First-principles data

* amorphous InGaZnO4 cooled from the melt at 270 K/ps, Ga atom (bonded to 5 O; 3.76 Å from the defect) at interstitial H (charge -1; as a hydroxyl; nearest metals Ga at 2.5 Å, In at 2.7 Å, Zn at 3.0 Å, In at 3.4 Å and In at 3.5 Å): r²SCAN (remark: not checked against measurements; a learned potential made the glass; it may ionize in a larger cell; metals trap two of the electrons, and in HSE06 such forms are almost never as stable as charge +1; without the cell's charged background, about 0.2 eV higher per unit of positive charge; with the core hole its sign may differ) Ga 1s binding energy shift without final-state effects, relative to the Ga average in the defect-free film -0.21 eV, initial-state gallium 1s core-electron binding energy minus that of the same atom without the defect -0.20 eV